We ran PBEsol on Co substituting for Cu in AgCu4 in C2/m (1 in 24) and found that its density of states within about 0.4 eV of the Fermi energy is 0.367 states/eV per atom, its spin polarization near EF is -20.19 %, its total magnetization of the cell is 1.297 Bohr magnetons and its highest spin moment of any atom is 1.364 Bohr magnetons.
We ran r²SCAN on substitutional phosphorus on the nitrogen site (P_N) (site 1 of 2) in In5N3As2 in R-3m (16.7% P-doped) and found that its density of states within about 0.4 eV of the Fermi energy is 0.260 states/eV per atom.
We ran r²SCAN on substitutional silicon on the platinum site (Si_Pt) in cubic Pt3Al (16.7% Si-doped) and found that its density of states within about 0.4 eV of the Fermi energy is 0.392 states/eV per atom.
We ran r2SCAN+D3(BJ)-ATM on As substituting for C (site 1 of 4) in SnSi5C4Ge2 in Pmm2 (1 in 16) and found that its density of states within about 0.4 eV of the Fermi energy is 0.104 states/eV per atom.
We ran PBEsol on substitutional cobalt on the zinc site (Co_Zn) (site 2 of 3) in Sr2AuZn4Sn3 in C222 (1 out of 12) and found that its density of states within about 0.4 eV of the Fermi energy is 0.401 states/eV per atom, its spin polarization near EF is -7.53 %, its total magnetization of the cell is 0.753 Bohr magnetons and its highest spin moment of any atom is 0.639 Bohr magnetons.
We ran HSE06 on a neutral Al interstitial in BaAuAl6 in P4/mmm (32-atom cell) and found that its density of states within about 0.4 eV of the Fermi energy is 0.233 states/eV per atom.
We ran r²SCAN on RhPd2 in I4/mmm and found that its density of states within about 0.4 eV of the Fermi energy is 1.047 states/eV per atom, its spin polarization near EF is -30.38 % and its highest spin moment of any atom is 1.274 Bohr magnetons.
When the (001) facet of ZrBi in P213 (5.8 Å thick film) is calculated with PBEsol, the density of states within about 0.4 eV of the Fermi energy is 0.664 states/eV per atom.
When Sc2SbTe in R-3m is calculated with HISS, the density of states within about 0.4 eV of the Fermi energy is 0.399 states/eV per atom.
When substitutional copper on the iron site (Cu_Fe) in V2MoFe in P4/mmm (1 out of 8) is calculated with PBEsol, the density of states within about 0.4 eV of the Fermi energy is 0.857 states/eV per atom.
We ran v2-sregTM on Be12Pd in I4/mmm and found that its density of states within about 0.4 eV of the Fermi energy is 0.162 states/eV per atom.
We ran HSE06 on W2Pt3Pd in Pmm2 and found that its density of states within about 0.4 eV of the Fermi energy is 0.418 states/eV per atom.